Simulation summary

Compound	System	Functional	Remark	Result
Al vacancy near the interface of pseudomorphic Al₀.₂₅Ga₀.₇₅N on GaN(0001)	3.5 Å into the Al0.25Ga0.75N from interface 2, the N face, (000-1), of GaN against Al0.25Ga0.75N, at a site bonded to 4 N	hybrid DFT (HSE06)	one site in one model; the defect moves or rebonds away from this site; this method missed its lab check	vertical level above valence band of GaN (charge +4 to +3) 0.72 eV; relaxation energy after the vertical transition (charge +4 to +3) 0.70 eV; mass-weighted displacement ΔQ between the charge states (+4/+3) 2.1 amu^½ Å
N dangling bond (backed by two Si) near the interface of Si3N4 on GaN(1-100)	1.5 Å into the amorphous Si3N4 from interface 1	hybrid DFT (HSE06)	one site in one model; this method missed its lab check	vertical level above valence band of GaN (charge 0 to -1) 3.41 eV; relaxation energy after the vertical transition (charge 0 to -1) 1.06 eV; vertical level above valence band of GaN (charge -1 to 0) 1.42 eV; relaxation energy after the vertical transition (charge -1 to 0) 0.93 eV; mass-weighted displacement ΔQ between the charge states (0/-1) 2.3 amu^½ Å